Task: estimate the WC result for the (0001) face of corundum (Al2O3) (4.3-Å-thick slab).
Answer: E_vac − E_VBM 5.75 eV

Q: What does GGA-PBEsol give for the neutral point defect V_O (next to 2 Ti) in Ba3ZrTi2O9 (space group P-3m1, trigonal) (30 atoms/cell) (remark: doubtful: the moment doesn't fit the electron count, so bands are partly filled on this k-mesh)?
A: The total magnetic moment per cell is 1.07 μ_B and the largest local magnetic moment (spin contribution) is 0.135 μ_B.

Task: estimate the GGA-PBE result for the neutral point defect V_C in CSi3 (space group Fmm2, orthorhombic) (32 atoms/cell).
Answer: mean outward relaxation of the nearest neighbours around the defect -0.161 Å and max. displacement of host atoms 1.370 Å

Q: What does GGA-PBE give for the (100) face of TiCu (space group Pnma, orthorhombic) (7.8-Å-thick slab)?
A: The nearest-neighbor distance averaged over all atoms is 2.571 Å, the vertical distance between the film's topmost and bottommost nuclei is 6.546 Å and the separation of the closest pair of atoms is 2.556 Å.

Q: What does MACE-MPA-0 (machine-learned potential) give for SrCaHfZrO6 (space group I-4, tetragonal)?
A: The average volume per atom is 13.8 Å3/atom.

When Re (P63/mmc) is measured, the band gap is 0 eV (a metal, no gap).
Q: What does r²SCAN give for hexagonal close-packed Re?
A: The calculated bandgap energy is 0.00 eV.

Q: What does GGA-PBE give for the (0001) face of Ir2Ni (space group P-3m1, trigonal) (19.2-Å-thick slab)?
A: The magnetic moment per atom is 0.09 μB/atom.

Task: estimate the GGA-PBE result for a sheet of Sn2Ge2TeSe3.
Answer: nearest-neighbor distance averaged over all atoms 2.666 Å, distance between the outermost atomic planes 2.771 Å, unit-cell edge length a 8.307 Å, lattice parameter b 9.324 Å, mean separation ⟨d⟩ between selenium and its 3 closest neighbors 2.708 Å and mean separation ⟨d⟩ between tellurium and its 3 closest neighbors 2.908 Å

Q: What does GGA-PBE give for Cs2SnBr2ClI3 (space group Fmm2)?
A: The average volume per atom is 43.9 Å3/atom.

Q: What does PW91 give for the (11-20) face of LaYO3 (space group P3m1, trigonal) (7.6-Å-thick slab)?
A: The CBM depth below vacuum is 0.67 eV.

Q: What does GGA-PBE give for the (001) surface of SrZrO3 (space group Pnma) (5.8 Å film)?
A: The CBM depth below vacuum is 1.36 eV.

Q: What does GGA-PBE give for the neutral point defect V_Al in MgAl2 (space group I4/mmm, tetragonal) (27-atom simulation cell, Mg-rich chemical potentials)?
A: The ΔE_f is 0.70 eV.

Q: What does PET-MAD-S 1.6 (machine-learned potential) give for the (010) face of GeSi2N4 (space group P21/m, monoclinic) (7.4-Å-thick slab)?
A: The surface energy is 2.74 J m⁻².

Task: estimate the GGA-PBEsol result for the neutral point defect V_Te (next to 2 Bi and 1 Sb) in a sheet of BiSbTe3 (20 atoms/cell) (remark: doubtful).
Answer: CBM depth below vacuum 4.40 eV

Task: estimate the r²SCAN result for a (100) thin film of PdNi5 (t_film ≈ 8 Å, surface ∥ parent {110}_cubic, outermost Ni → Pt).
Answer: DOS within ~0.2 eV of E_F 1.087 states/eV per atom, DOS spin polarization near E_F -58.98 % and largest local magnetic moment (spin contribution) 0.945 μ_B

Task: estimate the GGA-PBEsol result for Co3Ni4Cu3 (space group P3m1, trigonal).
Answer: DOS within ~0.4 eV of E_F 0.958 states/eV per atom, DOS spin polarization near E_F -49.24 % and largest local magnetic moment (spin contribution) 1.758 μ_B

Task: estimate the GGA-PBE result for the (10-10) face of Ba3Al3SiGe2 (space group R32, rhombohedral) (6.6-Å-thick slab).
Answer: surface energy 0.72 J m⁻²

Q: What does PBE+D3(BJ) give for a free-standing 2D crystal of W3MoS8 (space group Cm, monoclinic) (2 monolayers) (remark: doubtful)?
A: The E_vac − E_VBM is 5.23 eV.

Task: estimate the GGA-PBE result for the point defect Mg_In (next to 4 Sb) in In2Ga4PSb5 (space group Pm, monoclinic) (substituted fraction x = 1/4).
Answer: substitution energy E_sub 0.00 eV

Q: What does DFT-LDA give for V2CoNiSi2 (space group P-4m2, tetragonal)?
A: The largest local magnetic moment (spin contribution) is 0.003 μ_B.

Task: estimate the GGA-PBE result for La2CoNi7Zn2 (space group P-6m2, hexagonal).
Answer: magnetic moment per atom 0.15 μB/atom

Q: What does SevenNet-0 (machine-learned potential) give for HgSnCO (space group R3m)?
A: The min. optical phonon freq. at Γ (imag. as negative) is 43.10 cm⁻¹.

Q: What does r²SCAN give for the point defect As_Se in a sheet of NbSe2 (As doping level: 12.5%) (remark: doubtful)?
A: The vacuum work function is 5.64 eV.

Task: estimate the r²SCAN result for the point defect S_P in MoP (space group P3m1, trigonal) (substituted fraction x = 1/18).
Answer: unit-cell edge length a 3.238 Å, unit-cell parameter c 3.179 Å, average nearest-neighbor distance at the 6-coordinate dopant site 2.454 Å and relative variation of the volume per atom 0.012 %